Formula  Symmetry  System  Method  Remark  Result  observed
Si(100)-(2×1), with one F on each dimer atom  -  etch step Cl2(g) → Cl (on a further Si) + Cl (on a further Si), with the surface's Si-Si parted (the first reaction of Cl2 near the Si-Si back bond of (*Si)SiF3; once the site has reacted with 2 F2), 1.18 nm² cell  rev-vdW-DF2//r2SCAN+rVV10  not checked against measurements  adsorption energy before reaction (negative if bound) -0.21 eV; reaction energy (from the separated reactants to the product) -3.41 eV  -
Si(nPr)Cl3 adsorbed on amorphous SiO2 with 4.1 OH per nm²  -  coverage 0.69 per nm², intact  r2SCAN+rVV10  one small patch, and a learned potential made the glass; the surface is metastable, as it has a lower form  shortest hydrogen bond (O-H···Cl, from the surface's H to the acceptor) 2.35 Å; largest change in Si-Cl bond length on adsorption 0.023 Å; largest change in Si-C bond length on adsorption -0.010 Å  -
4H-carborundum  -  oxygen interstitial defect (O_i), spin magnetic moments of 1 and 0 μB in charge states -1 and -2, respectively, metastable in charge state -1  HISS  one charge is never the lowest (negative U); such barriers missed their lab check, and real ones can be far lower  classical capture barrier from the configuration-coordinate curves (electron capture at charge -1) 0.04 eV  -
the reaction TiCpCl3* → TiCpCl2* + Cl* on Si-terminated TiSi(210) (axes b < c < a)  -  -  r2SCAN+rVV10//rev-vdW-DF2  the same calculation in rev-vdW-DF2 missed its lab check  activation barrier from the adsorbed reactant 0.12 eV; energy of the transition state relative to the gas-phase reactant -1.96 eV  -
bare Rh(111) slab  -  surface Rh atom (bonded to 9 Rh, and to F of the adsorbate; level with the adsorbate-free surface's top heavy atom; one of 8 alike) beside reacted NF3 (split into N (on Rh) and 3 × F (on Rh)), coverage 1.01 × 10¹⁴ cm⁻²  PBEsol ΔSCF on r2SCAN+rVV10 geometries  its lab check passed, but had no case like this; other products may be lower  core-level Rh 3d5/2 binding energy (from the Fermi level, calibrated to one measured line) 306.86 eV; core-level Rh 3d5/2 binding-energy shift (relative to the substrate's own line) -0.36 eV  -
film of HfO2 on SiO2-covered Si(110)  -  O vacancy (charge 0; 1.6 Å into the amorphous SiO2 from the SiO2/HfO2 interface nearest the channel's upper face; nearest its centre are Si at 1.4 Å, Si at 1.4 Å and O at 2.1 Å) in a stack  PBEsol on HSE06 geometries  atoms' shifts narrowly missed their lab check; one small model of the interface  initial-state O 1s binding-energy shift caused by the defect (one atom 2.8 Å from the defect's centre) -0.03 eV; initial-state O 1s binding-energy shift caused by the defect (one atom 2.9 Å from the defect's centre) 0.17 eV; initial-state Si 2p binding-energy shift caused by the defect (one atom 3.1 Å from the defect's centre) 0.07 eV; initial-state O 1s binding-energy shift caused by the defect (one atom 3.1 Å from the defect's centre) 0.03 eV; initial-state Si 2p binding-energy shift caused by the defect (one atom 3.3 Å from the defect's centre) 0.05 eV; initial-state O 1s binding-energy shift caused by the defect (one atom 3.3 Å from the defect's centre) 0.06 eV  -
Cu(111) (clean surface)  -  reaction [C2H3O2]* + Hf(MeCp)2Me(OMe) → Me* + [C2H3O2]Hf(MeCp)2(OMe)* (Hf(MeCp)2Me(OMe) = methoxo(methyl)bis(methylcyclopentadienyl)hafnium) at a full inhibitor layer of acetic acid (bound by AcOH → C2H3O2* + ½ H2; 6.7 per nm²), less one molecule per cell,, simulation cell cross-section 1.48 nm²  rev-vdW-DF2//r2SCAN+rVV10  not checked against measurements  reaction energy (from the separated reactants to the adsorbed products) -0.83 eV  -
amorphous In-Ga-Zn oxide (In:Ga:Zn = 3:2:1)  -  H atom (no metal; nearest O at 2.77 and 2.83 Å; H at 0.766 Å) at an O vacancy holding two H (charge +1; as H2; the missing O was bonded to 2 In, 1 Ga and 1 Zn; nearest metals Ga at 2.0 Å, Zn at 2.6 Å, In at 2.8 Å, In at 3.1 Å and In at 3.6 Å)  r2SCAN  a learned potential made the glass; it may ionize in a larger cell; this form is never the stable one in HSE06  net s spin on the atom (in its PAW sphere) -0.006 electrons  -
CH2CH adsorbed on the Ru(0001) surface  -  -  optB88-vdW//rev-vdW-DF2  the same calculation in rev-vdW-DF2 missed its lab check  formation energy (against CH4(g) and H2(g)) 1.32 eV  -
Al (aluminium)  Fm-3m  (3 3 1)-oriented surface, unreconstructed (111) vicinal  RPBE on rescaled PBEsol geometries  not checked against measurements  work function 3.97 eV  Al (fcc, Fm-3m): work function = 4.3 eV
Rh5Ge3  Pbam  r2SCAN structure, axes c < a < b  r2SCAN+SOC + Boltzmann transport with a constant mean free path  the same calculation in r2SCAN missed its lab check; a component's sign depends on the scattering that is assumed  ordinary weak-field Hall coefficient at 295 K (negative if electron-like) (field along a) 2.88 ×10⁻¹⁰ m³/C; ordinary weak-field Hall coefficient at 295 K (negative if electron-like) (field along b) 2.02 ×10⁻¹⁰ m³/C; ordinary weak-field Hall coefficient at 295 K (negative if electron-like) (field along c) -0.506 ×10⁻¹⁰ m³/C; ordinary weak-field Hall coefficient at 295 K (negative if electron-like) (averaged over directions) 1.46 ×10⁻¹⁰ m³/C  -
(100)-cut slab of θ-Al2O3 (C2/m) with 2 cationic layers and vacuum on both sides  -  pristine surface, indexed using lattice parameters 11.8, 2.9 and 5.6 Å  HSE06 on r2SCAN+rVV10 geometries  not checked against measurements; the k-mesh can miss a band edge  ionisation energy (mean of both faces) 8.16 eV; electron affinity (mean of both faces) 1.98 eV; computed band gap (counting any surface states) 6.18 eV  -
gas-phase reaction MoI5 → MoI4 + I  -  -  CCSD(T)//PBE0-D3(BJ)  -  bond dissociation enthalpy at 298 K 70.6 kJ/mol  -
gas-phase reaction Zn(C2H5)(acac) → Zn(acac) + C2H5  -  acac: acetylacetonate  r2SCAN+rVV10//PBE0-D3(BJ)  not checked against measurements  reaction enthalpy at 298 K 262.5 kJ/mol  -
the gas-phase ion-pair formation e⁻ + InH2Ph → InH2⁺ + Ph⁻ + e⁻  -  -  ωB97M-V//ωB97X-D3(BJ)  not checked against measurements  thermochemical threshold energy at 0 K 8.75 eV  -
TlTe  I4/mcm  r2SCAN structure  r2SCAN  without dispersion, so weakly bound layers or chains may lie too far apart  product ρλ of resistivity and mean free path (constant mean free path, along a) 128 ×10⁻¹⁶ Ω m²; product ρλ of resistivity and mean free path (constant mean free path, along c) 25.6 ×10⁻¹⁶ Ω m²; product ρλ of resistivity and mean free path (constant mean free path, from the conductivity's mean over directions) 54.9 ×10⁻¹⁶ Ω m²  -
amorphous ternary oxide containing gallium and zinc in a mole ratio of 1 to 5  -  Ga atom (bonded to 4 O; 3.48 Å from the defect) at interstitial H (charge -1; as H on metal; nearest metals Zn at 1.6 Å, Zn at 1.8 Å, Zn at 1.9 Å, Zn at 3.3 Å and Zn at 3.4 Å)  HSE06 on r2SCAN geometries  such values missed their lab check; a learned potential made the glass; usually not the lowest form at this charge; the sign means little, as η is near 1  quadrupole coupling C_Q of ⁷¹Ga -13.6 MHz  -
bare RuAl(110)  -  N atom (bonded to 2 H and C, and to Ru of the surface) of intact adsorbed MeNH2, coverage 1.00 per nm²  PBEsol ΔSCF on r2SCAN+rVV10 geometries  not checked against measurements  core-level N 1s binding-energy shift (relative to N bonded to 2 H and C in gaseous MeNH2, after adding the adsorbate-free surface's work function) -0.24 eV  -
bare (110) face of NiAl  -  F atom (bonded to Al of the surface) of reacted CF3 (split into CF2 (on Ni) and F (on Al)), coverage 1.08 × 10¹⁴ cm⁻²  r2SCAN ΔSCF on r2SCAN+rVV10 geometries  its lab check passed, but had no case like this; other products may be lower  core-level F 1s binding energy (from the Fermi level, calibrated to one measured line) 683.43 eV  -
CH2NCH* dissociation to CH2N* + CH* on Si-terminated WSi2(112) (tetragonal phase)  -  -  harmonic transition-state theory on RPBE//rev-vdW-DF2  the surface itself rearranges; the barrier may be too low, as DFT didn't follow the whole path  log10 of the backward rate constant in s⁻¹ (300 °C, per site at unit coverages) -6.6  -
a free-standing (101) film of 6 cation layers cut from tetragonal (P42/nmc) HfO2  -  indexed on a 3.6 × 3.6 × 5.2 Å cell, bare, doped with 1 Si for Hf per 45 Å² cell, dopants in the outermost cation layer  one-shot HSE06 on r2SCAN+rVV10 orbitals and geometries  the same calculation in r2SCAN+rVV10 missed its lab check; the doped film is only metastable  segregation energy from the film's middle (negative if favorable) -0.451 eV per Si  -
Br in place of one Ir atom 4.4 Å below the Al/Ir-terminated IrAl(110) surface  -  -  rev-vdW-DF2  -  height of Br above the clean surface's top atoms -4.16 Å; displacement of Br from the lattice site 0.27 Å; distance from Br to the nearest Al 2.67 Å; distance from Br to the nearest Ir 2.85 Å; Bader charge of Br -0.77 e; largest displacement of a host atom 0.24 Å  -
bare (100) face of TiN  -  C atom (in C8H10O2Ru; bonded to 2 H, C and Ru; one of 2 alike) of the adsorbed product of the step Ru(dmbd)(CO)3 → Ru(dmbd)(CO)2* + CO* (dmbd = 2,3-dimethylbutadiene), coverage 0.86 × 10¹⁴ cm⁻²  r2SCAN on r2SCAN+rVV10 geometries  the product may have lower forms; the hole is probably overscreened in this small cell; a charge-transfer final state, so the main line may lie higher  Bader charge of C (with the core hole, counting its charge) -1.23 e; adsorbate's gain of Bader electrons with the core hole (which overstates the charge transfer) 0.68  -
amorphous InGaZnO4 (cooled at 270 K/ps)  -  Ga atom (bonded to 4 O; 3.49 Å from the defect) at interstitial H (charge -1; as H on metal; nearest metals Zn at 1.7 Å, In at 1.8 Å, Zn at 2.9 Å, Ga at 3.2 Å and In at 3.4 Å)  r2SCAN  not checked against measurements; a learned potential made the glass; usually not the lowest form at this charge; includes a lasting rearrangement of the glass; without the cell's charged background, about 0.2 eV higher per unit of positive charge; with the core hole its sign may differ  initial-state Ga 1s binding-energy shift (relative to its element's mean in the defect-free film) -0.14 eV; initial-state Ga 1s binding-energy shift (relative to the same atom without the defect) 0.35 eV  -
hydroxylated m-ZrO2(-111) surface (4.5 bridging OH/nm²)  -  reaction MoCl5 → MoCl4* + Cl* at a full inhibitor layer of acetic acid (bound by AcOH + OH* → C2H3O2* + H2O; 4.5 per nm²), simulation cell cross-section 1.33 nm²  HSE06-D3(BJ)//r2SCAN+rVV10  not checked against measurements; a higher saddle may lie on the way; an unconfirmed saddle; other bonds change too  transition-state energy (relative to the separated reactants) 0.10 eV; activation barrier (from the adsorbed state) 0.98 eV; shift of the transition-state energy by the inhibitor (inhibited less uninhibited surface, each at its best site) 3.52 eV  -
Pca2_1 Hf0.5Zr0.5O2:Sc with 6.25% Sc on the cation sublattice and 1.56% compensating plus 3.12% uncompensated V_O on the O sublattice  -  no applied stress, random alloy modelled by one Hf15Zr15Sc2O61 SQS, single-domain, axis convention: 1 the longest axis, 3 parallel to P on the fluorite-referenced branch  r2SCAN  not checked against measurements  elastic constant C11 346 GPa; elastic constant C22 376 GPa; elastic constant C33 371 GPa; elastic constant C23 125 GPa; elastic constant C13 106 GPa; elastic constant C12 137 GPa  -
amorphous In2O3 (a-In2O3)  -  O atom (of a hydroxyl; neighbours In at 2.20 Å (which has 6 O), In at 2.21 Å (5 O), In at 2.36 Å (5 O); H at 0.989 Å; 0.99 Å from the defect) at interstitial H (charge -1; as a hydroxyl; nearest metals In at 2.2 Å, In at 2.4 Å, In at 2.5 Å, In at 3.0 Å and In at 3.4 Å)  r2SCAN  such values missed their lab check; a learned potential made the glass; it may ionize in a larger cell; metals trap two of the electrons, and in HSE06 such forms are almost never as stable as charge +1  quadrupole coupling C_Q of ¹⁷O -4.53 MHz; field-gradient asymmetry η 0.45  -
a shorted capacitor of tetragonal (P4mm) BaTiO3 (001) between Pt(001) electrodes  -  13 cation planes thick, ending in BaO, fcc Pt strained to fit the film, abrupt single-domain model  RPBE on r2SCAN+rVV10 geometries  not checked against measurements  out-of-plane electric field in the film (negative if it opposes the polarization) 1.5 MV/cm  -
ZnS  F-43m  slip by 1/2[1-10] on (111), in the glide set  r2SCAN  not checked against measurements  unstable stacking fault energy (relaxed only along the normal) 2833 mJ/m²; fraction of the slip at the energy's maximum (relaxed only along the normal) 0.5; greatest restoring stress (relaxed only along the normal) 26.50 GPa  -
gas-phase dissociation Ni(EtCp)(OH) → Ni(EtCp) + OH  -  -  B2GP-PLYP-D3(BJ)//ωB97X-D3(BJ)  not checked against measurements  bond dissociation energy at 0 K 3.56 eV  -
P21/c-phase HfO2 with 6.25% of cation sites La, 3.12% of cation sites Ce and 1.56% of O sites vacant to compensate charge  -  fully relaxed, single Hf29La2CeO63 SQS  LDA  not checked against measurements  computed band gap (counting any defect levels) 1.87 eV  -
gaseous GeCl2(OMe2)  -  name: dichloro(dimethyl ether)germanium  binary-encounter-Bethe (BEB) theory on Hartree-Fock orbitals with an ωB97M-V threshold  not checked against measurements  peak total electron-impact ionization cross section 16.5 Å²; electron energy at the peak of the ionization cross section 72 eV  -